DFT (r2SCAN) gives Zn4Au3PdSr2 in P-4m2 a permittivity at 633 nm (ε1) of -13 and a permittivity at 633 nm (ε2) of 13.

DFT (r2SCAN) gives Ba4Ag3Ga in Pmm2 a permittivity at 633 nm (ε1) of -5.5 and a permittivity at 633 nm (ε2) of 8.6.